Simulation summary

| crystal | symmetry | system | method | remark | result |
|---|---|---|---|---|---|
| Ge | - | S_{i} diffusion, diamond-cubic, charge state 0 | CCSD(T) embedded in RPA+ | The program warned of gap_may_close | migration barrier (in all three dimensions) 1.52 eV |
| ZnTe | - | Br_{i} diffusion, zinc-blende, charge state +1 | RPA+ on r2SCAN's orbitals | The final single points moved r2SCAN's barrier by -0.15 eV, so it depends on the k-points, or on which electronic state a run finds; this method missed its lab check | migration barrier (in all three dimensions) 0.53 eV |
| GaP | - | Na_{i} diffusion, zinc-blende, charge state +1 | RPA+ on HSE06's orbitals | - | migration barrier (in all three dimensions) 1.13 eV |
| Hg5TlCl11 | #12 | Tl_{i} diffusion, ion charge: 1, path: the easiest | HSE06 on a learned potential's paths | - | migration barrier 0.75 eV |
| ZnO | - | C migration by the interstitial mechanism, wurtzite, charge +4 | RPA+ on HSE06's orbitals | this method missed its lab check | migration barrier (within the (0 0 1) plane) 1.50 eV |
| SiC | P63mc | N migration by the vacancy mechanism, 4H, on Si's site, paired with a vacancy of Si, charge -2, unpaired electrons: 1 | r²SCAN | - | migration barrier (within the (0 0 1) plane) 5.86 eV; top of the highest hop in which the guest moves 4.43 eV |
| ZnBa2Sb2 | #72 | Zn diffusion via vacancies, ion charge: 2, path: the easiest | HSE06 on a learned potential's paths | - | migration barrier 1.35 eV |
| ZrO2 | - | Ca_{i} diffusion, monoclinic, charge state +2 | HSE | this method missed its lab check | migration barrier (within the (-1 0 2) plane) 2.09 eV |
| AlN | P63mc | Fe migration by the interstitial mechanism, wurtzite, charge 0, unpaired electrons: 2 | HSE | 2 of the search's elastic bands or relaxations gave no result, which could hide a lower path | migration barrier (within the (0 0 1) plane) 1.08 eV |
| Ni | Fm-3m | He migration by the interstitial mechanism, fcc | r²SCAN | - | migration barrier (in all three dimensions) 0.17 eV |
| ZnSe | - | Ga_{i} diffusion, zinc-blende, charge state +3 | HSE | this method missed its lab check | migration barrier (in all three dimensions) 1.98 eV |
| GaAs | - | Au migration by the interstitial mechanism, zinc-blende, charge +1 | RPA+ on r2SCAN's orbitals | - | migration barrier (in all three dimensions) 0.22 eV |
| BN | #194 | Ru_{i} diffusion, hexagonal, charge state +1, unpaired electrons: 1 | r²SCAN | If the spin changes on the way, to 3 unpaired electrons, the barrier in r2SCAN could be as low as 1.15 eV; If the spin changes on the way, to 3 unpaired electrons, the barrier in HSE06 could be as low as 1.23 eV | migration barrier (within the (0 0 1) plane) 1.47 eV |
| Cu | #225 | Cu-vacancy-assisted migration of Cu-site Re, fcc | r²SCAN | The lowest form has the vacancy as far from the guest as the definition allows, so they may repel, and be kept together only by the definition | migration barrier (in all three dimensions) 1.40 eV; top of the highest hop in which the guest moves 1.40 eV; activation energy of diffusion 2.52 eV; vacancy formation energy 1.18 eV; solute-vacancy binding energy (positive if they attract) 0.05 eV |
| InZr2N | #194 | N diffusion via vacancies, path: the easiest | r2SCAN on a learned potential's paths | - | migration barrier 3.06 eV |
| Ga2O3 | C2/m | C migration by the vacancy mechanism, β-phase, on O's site, paired with a vacancy of O, charge 0 | r²SCAN | - | migration barrier (along [0 1 0]) 2.73 eV; top of the highest hop in which the guest moves 2.03 eV; upper bound on the migration barrier (within the (2 0 -1) plane) 3.00 eV; upper bound on the migration barrier (in all three dimensions) 3.03 eV |
| ilmenite-type ZnSiO3 | #148 | Zn diffusion via vacancies, ion charge: 2, path: the easiest | HSE06 on a learned potential's paths | - | migration barrier 0.45 eV |
| La2O3 | - | Ni_{i} diffusion, hexagonal, charge state 0 | r²SCAN | this method missed its lab check | migration barrier (within the (0 0 1) plane) 0.67 eV |
| C | - | Cl migration by the interstitial mechanism, diamond-cubic, charge +1 | RPA+ on r2SCAN's orbitals | not checked against measurements | migration barrier (in all three dimensions) 0.87 eV |
| In2O3 | - | Fe_{i} diffusion, bixbyite, charge state +3, unpaired electrons: 5 | RPA+ on r2SCAN's orbitals | this method missed its lab check | migration barrier (in all three dimensions) 1.17 eV |
| Al2O3 | - | S_{i} diffusion, corundum, charge state -2 | HSE | this method missed its lab check | migration barrier (in all three dimensions) 2.34 eV |
| Si3N4 | - | O_{i} diffusion, β-phase, charge state 0 | CCSD(T) embedded in RPA+ | this method missed its lab check | migration barrier (along [0 0 1]) 1.29 eV |
| ZnGaInO4 | - | K_{i} diffusion, ordered crystalline, charge state +1 | HSE | r2SCAN's barrier changed by -0.36 eV from the smaller supercell to the larger, so it may not be converged in the cell's size; In r2SCAN a form with the displaced host atom further from the guest, or the host further rearranged, lies up to 0.2 eV below the lowest compact form; r2SCAN's value in the smaller cell, where this and the later corrections are taken, differs from the larger cell's by 0.36 eV; this method missed its lab check | migration barrier (along [0 1 0]) 0.99 eV |
| half-Heusler PdScSb | #216 | Sc_{i} diffusion, path: the easiest | HSE06 on a learned potential's paths | - | migration barrier 1.75 eV |